Calculated properties

amorphous gallium-zinc oxide (1:5 Ga:Zn), Zn atom (bonded to 4 O at 1.96 to 2.06 Å) (the 3rd highest in coupling of 3 such), quenched sample no. 4, free of defects
functional: r2SCAN with semicore states
remark: such values missed their lab check; a learned potential made the glass
quadrupole coupling C_Q of ⁶⁷Zn: 13.1 MHz

amorphous Ga-Zn oxide (Ga:Zn = 1:1), Zn atom (bonded to 4 O; 2.40 Å from the defect) at an O vacancy holding two H (charge +2; as one H on metal and a hydroxyl; the missing O was bonded to 2 Ga and 1 Zn; nearest metals Ga at 1.7 Å, Ga at 1.9 Å, Zn at 2.3 Å, Zn at 2.7 Å and Ga at 3.4 Å)
functional: LAK on r2SCAN geometries
remark: such values missed their lab check; a learned potential made the glass
quadrupole coupling C_Q of ⁶⁷Zn: 18.6 MHz

amorphous gallium-zinc oxide (1:2 Ga:Zn), Zn atom (bonded to 4 O; 3.66 Å from the defect) at an O vacancy with one H 2.8 Å away (charge -1; as H on metal; the missing O was bonded to 3 Ga; the metals nearest to the vacant site are Ga at 1.5 Å, Ga at 1.6 Å, Ga at 2.5 Å, Zn at 3.3 Å and Zn at 3.7 Å)
functional: r2SCAN
remark: such values missed their lab check; a learned potential made the glass; metals trap two of the electrons, and in HSE06 such forms are almost never as stable as charge +1
quadrupole coupling C_Q of ⁶⁷Zn: 26.2 MHz
field-gradient asymmetry η: 0.80

amorphous indium-zinc oxide (1:3 In:Zn), Zn atom (bonded to 4 O at 1.93 to 2.05 Å), quenched sample no. 5, free of defects
functional: r2SCAN with semicore states
remark: such values missed their lab check; a learned potential made the glass; the sign means little, as η is near 1
quadrupole coupling C_Q of ⁶⁷Zn: 21.2 MHz

amorphous indium-zinc oxide (1:5 In:Zn), Zn atom (bonded to 4 O; 3.49 Å from the defect) at interstitial H (charge +1; as a hydroxyl; nearest metals Zn at 2.3 Å, Zn at 2.3 Å, Zn at 2.6 Å, Zn at 2.6 Å and Zn at 2.7 Å)
functional: HSE06 on r2SCAN geometries
remark: such values missed their lab check; a learned potential made the glass; the sign means little, as η is near 1
quadrupole coupling C_Q of ⁶⁷Zn: -16.3 MHz

amorphous gallium-zinc oxide (2:1 Ga:Zn), Zn atom (bonded to 5 O at 1.92 to 2.33 Å), quenched sample no. 7, free of defects
functional: LAK on r2SCAN geometries
remark: such values missed their lab check; a learned potential made the glass
quadrupole coupling C_Q of ⁶⁷Zn: 27.4 MHz

low-density non-crystalline InGaZnO4 (mass density 4.75 g/cm³), Zn atom (bonded to 3 O; to 4 O without the defect; 3.16 Å from the defect) at an O vacancy holding two H (charge 0; as two H on metals; the missing O was bonded to 1 In and 3 Zn; nearest metals Zn at 1.8 Å, In at 1.9 Å, Zn at 2.0 Å, Zn at 3.2 Å and Zn at 3.2 Å)
functional: r2SCAN
remark: such values missed their lab check; a learned potential made the glass; includes a lasting rearrangement of the glass
quadrupole coupling C_Q of ⁶⁷Zn: 45.9 MHz
field-gradient asymmetry η: 0.68

amorphous In-Ga-Zn oxide (In:Ga:Zn = 2:1:3), Zn atom (bonded to 4 O at 1.91 to 2.16 Å), defect-free, quenched sample 7
functional: r2SCAN with semicore states
remark: such values missed their lab check; a learned potential made the glass; the sign means little, as η is near 1
quadrupole coupling C_Q of ⁶⁷Zn: -13.9 MHz

amorphous indium-zinc oxide (1:1 In:Zn), Zn atom (bonded to 4 O; 3.99 Å from the defect) at interstitial H (charge -1; as H on metal; nearest metals Zn at 1.6 Å, Zn at 1.6 Å, In at 2.9 Å, In at 2.9 Å and In at 3.2 Å)
functional: r2SCAN
remark: such values missed their lab check; a learned potential made the glass; usually not the lowest form at this charge; includes a lasting rearrangement of the glass
quadrupole coupling C_Q of ⁶⁷Zn: 24.4 MHz
field-gradient asymmetry η: 0.77

amorphous 5:1:6 indium-gallium-zinc oxide, Zn atom (bonded to 4 O; 2.59 Å from the defect) at an O vacancy with one H 3.7 Å away (charge -1; as H on metal; the missing O was bonded to 2 In and 2 Zn; the metals nearest to the vacant site are Zn at 1.8 Å, In at 2.0 Å, Zn at 2.3 Å, In at 2.7 Å and In at 3.4 Å)
functional: HSE06 on r2SCAN geometries
remark: such values missed their lab check; a learned potential made the glass; it may ionize in a larger cell; metals trap two of the electrons, and in HSE06 such forms are almost never as stable as charge +1
quadrupole coupling C_Q of ⁶⁷Zn: 21.4 MHz

amorphous indium-zinc oxide (1:2 In:Zn), Zn atom (with a share of the trapped electrons; neighbours O at 1.93 and 2.00 Å; nearest metal Zn at 2.55 Å; 1.6 Å from the defect) at an O vacancy holding one H (charge -1; as H on metal; the missing O was bonded to 4 Zn; nearest metals Zn at 1.6 Å, Zn at 1.6 Å, Zn at 1.8 Å, Zn at 2.1 Å and Zn at 3.3 Å)
functional: LAK on r2SCAN geometries
remark: such values missed their lab check; a learned potential made the glass; it may ionize in a larger cell; metals trap two of the electrons, and in HSE06 such forms are almost never as stable as charge +1
quadrupole coupling C_Q of ⁶⁷Zn: 38.0 MHz
field-gradient asymmetry η: 0.34

amorphous 1:3:2 indium-gallium-zinc oxide, Zn atom (bonded to 4 O and 1 H; to 4 O without the defect; 1.72 Å from the defect) at interstitial H (charge -1; as H on metal; nearest metals Zn at 1.7 Å, Zn at 1.7 Å, Ga at 2.6 Å, Ga at 3.0 Å and Zn at 3.6 Å)
functional: HSE06 on r2SCAN geometries
remark: such values missed their lab check; a learned potential made the glass; usually not the lowest form at this charge
quadrupole coupling C_Q of ⁶⁷Zn: 30.5 MHz

amorphous In-Ga-Zn oxide (In:Ga:Zn = 1:3:6), Zn atom (bonded to 4 O; 2.62 Å from the defect) at an O vacancy holding one H (charge -1; as H on metal; the missing O was bonded to 1 Ga and 3 Zn; nearest metals Zn at 1.5 Å, Ga at 1.7 Å, Zn at 2.0 Å, Zn at 2.3 Å and Ga at 3.5 Å)
functional: LAK on r2SCAN geometries
remark: such values missed their lab check; a learned potential made the glass; metals trap two of the electrons, and in HSE06 such forms are almost never as stable as charge +1
quadrupole coupling C_Q of ⁶⁷Zn: 22.2 MHz

amorphous In-Zn oxide (In:Zn = 2:1), Zn atom (bonded to 4 O; 3.77 Å from the defect) at interstitial H (charge +1; as a hydroxyl; nearest metals In at 2.6 Å, In at 2.7 Å, In at 2.7 Å, Zn at 2.8 Å and In at 2.9 Å)
functional: LAK on r2SCAN geometries
remark: such values missed their lab check; a learned potential made the glass; includes a lasting rearrangement of the glass
quadrupole coupling C_Q of ⁶⁷Zn: 36.2 MHz

amorphous 5:1:3 indium-gallium-zinc oxide, Zn atom (bonded to 5 O; 3.73 Å from the defect) at an O vacancy holding one H (charge -1; as H on metal; the missing O was bonded to 2 In and 2 Zn; nearest metals Zn at 1.7 Å, Zn at 2.0 Å, In at 2.3 Å, In at 2.4 Å and Ga at 3.5 Å)
functional: HSE06 on r2SCAN geometries
remark: such values missed their lab check; a learned potential made the glass; it may ionize in a larger cell; metals trap two of the electrons, and in HSE06 such forms are almost never as stable as charge +1
quadrupole coupling C_Q of ⁶⁷Zn: 18.8 MHz

amorphous 1:1:4 indium-gallium-zinc oxide, Zn atom (bonded to 4 O; 3.72 Å from the defect) at interstitial H (charge -1; as a hydroxyl; nearest metals Zn at 2.3 Å, Zn at 2.7 Å, Zn at 2.7 Å, Ga at 2.8 Å and In at 2.8 Å)
functional: r2SCAN
remark: such values missed their lab check; a learned potential made the glass; metals trap two of the electrons, and in HSE06 such forms are almost never as stable as charge +1; includes a lasting rearrangement of the glass
quadrupole coupling C_Q of ⁶⁷Zn: -23.6 MHz
field-gradient asymmetry η: 0.52

amorphous 2:1:2 indium-gallium-zinc oxide, Zn atom (bonded to 4 O at 1.92 to 2.04 Å), quenched sample no. 7, free of defects
functional: LAK on r2SCAN geometries
remark: such values missed their lab check; a learned potential made the glass
quadrupole coupling C_Q of ⁶⁷Zn: -7.1 MHz